{"compound": "dreyerite (VBiO₄)", "system": "Co_{V} center, site fraction 1/6", "method": "r²SCAN+rVV10", "net μ_spin per cell [μB]": 4, "maximum local spin moment [μB]": 2.577}
{"compound": "tetragonal CaSrGe", "space_group": "P4/nmm, No. 129", "method": "DFT (r2SCAN)", "formation enthalpy [eV atom⁻¹]": -0.68}
{"compound": "EuMg₂", "system": "thin (10-10)-oriented layer, t ≈ 11 Å, outermost Eu atoms replaced with Y", "method": "DFT (PBEsol)", "work function Φ [eV]": 3.35}
{"compound": "Al2BPAs2", "space_group": "P3m1", "system": "Zn substituting for Al (next to 3 As and 1 P), 1 in 8", "method": "DFT (r2SCAN)", "remark": "doubtful", "substitutional energy [eV]": 1.01}
{"compound": "rock-salt MgTe", "method": "hybrid DFT (HSE06)", "bulk modulus K [GPa]": 51}
{"compound": "rhombohedral Sc₂GeTe", "space_group": "R-3m, No. 166", "method": "r²SCAN+D3(BJ)", "electronic DOS in a window of about ±0.4 eV centered on the Fermi energy [states/eV per atom]": 0.168}
{"compound": "rhombohedral TiBi₂SrO₆", "space_group": "R3, No. 146", "method": "DFT (r2SCAN)", "formation enthalpy [eV atom⁻¹]": -2.24}
{"compound": "monoclinic CrTi₂HfC₄", "space_group": "C2/m, No. 12", "system": "(010) facet, 4.6 Å thick layer", "method": "DFT (PBEsol)", "work function Φ [eV]": 4.00}
{"compound": "cubic AlCuNiIr", "space_group": "F-43m, No. 216", "system": "(110) facet, 4.1 Å thick layer", "method": "HISS", "work function Φ [eV]": 4.82}
{"compound": "MgCdSeTe", "space_group": "Cc", "method": "DFT (LDA)", "electron effective mass [m_0]": 0.11}
{"compound": "hexagonal Eu", "space_group": "P6₃/mmc, No. 194", "system": "(0001) facet, 12.2 Å thick layer", "method": "DFT (PBEsol)", "spin polarization near E_F [%]": 45.17, "maximum local spin moment [μB]": 7.292}
{"compound": "In4GaAsSb4", "space_group": "R3m", "method": "DFT (PBEsol)", "bulk modulus K [GPa]": 46}